Computed values

WC run on orthorhombic Na2Li2AgCl3Br2 (Imm2, #44) (remark: doubtful: it includes the strain energy of another functional's geometry) finished: alloy formation enthalpy from the Immm parent compounds Na4AgCl3Br2 and Li4AgCl3Br2 = 14.66 meV atom⁻¹
PBE0 run on NaLi3AgCl3Br2 (Imm2) (remark: doubtful: it includes the strain energy of another functional's geometry) finished: alloy formation enthalpy from the Immm parent compounds Na4AgCl3Br2 and Li4AgCl3Br2 = 14.18 meV atom⁻¹